First-principles data

- the reaction Zr(CH3)2* + H* → Zr(CH3)* + CH4* on Al-terminated D023-ZrAl3(110): harmonic transition-state theory on r2SCAN+rVV10//rev-vdW-DF2 (remark: the same calculation in rev-vdW-DF2 missed its lab check on barriers; the saddle is only one stage's, and another may be higher; DFT didn't follow the whole path) log10 k$_{fwd}$ (s⁻¹ per site, unit coverages) at 200 °C 3.6, log10 k$_{fwd}$ (s⁻¹ per site, unit coverages) at 300 °C 5.4, log10 k$_{fwd}$ (s⁻¹ per site, unit coverages) at 400 °C 6.7, log10 of the reverse rate constant in s⁻¹ at 300 °C, per site at unit coverages 5.8
- reaction Co(tmeda)Cl2* → Co(tmeda)Cl* + Cl* on Si-terminated CoSi2(111) precovered with 5.4 CH3 per nm², 1.49 nm² cell, tmeda: tetramethylethylenediamine: harmonic transition-state theory on rev-vdW-DF2 (remark: this method missed its lab check on clean surfaces' barriers; the surface itself rearranges; the barrier may be too low, as DFT didn't follow the whole path; may be too fast, as any rise to the separated fragments isn't counted) log10 of the forward rate constant in s⁻¹ at 200 °C 12.1, log10 of the forward rate constant in s⁻¹ at 300 °C 12.2, log10 of the forward rate constant in s⁻¹ at 400 °C 12.2
- the reaction Rh(C2H4)2* → Rh(C2H4)* + C2H4* on Al/Rh-terminated RhAl(110) precovered with 11.9 Al per nm², 1.01 nm² cell: harmonic transition-state theory on optB88-vdW//rev-vdW-DF2 (remark: the same calculation in rev-vdW-DF2 missed its lab check on clean surfaces' barriers) log10 of the forward rate constant in s⁻¹ at 200 °C 7.1, log10 of the forward rate constant in s⁻¹ at 300 °C 7.9, log10 of the forward rate constant in s⁻¹ at 400 °C 8.4, log10 of the reverse rate constant in s⁻¹ at 300 °C, per site at unit coverages 1.1
- Ta(CH$_{3}$)(NH)Cl$_{2}$* → Ta(NH)Cl$_{2}$* + CH$_{3}$* on the N-terminated ε-TaN(10-11) surface: harmonic transition-state theory on rev-vdW-DF2 (remark: this method missed its lab check on barriers; the barrier may be far too high, as the path may not begin at the reactant's lowest pose; DFT didn't follow the whole path) log10 of the forward rate constant in s⁻¹ at 200 °C 6.5, log10 of the forward rate constant in s⁻¹ at 300 °C 7.6, log10 of the forward rate constant in s⁻¹ at 400 °C 8.3, log10 of the reverse rate constant in s⁻¹ at 300 °C, per site at unit coverages 1.7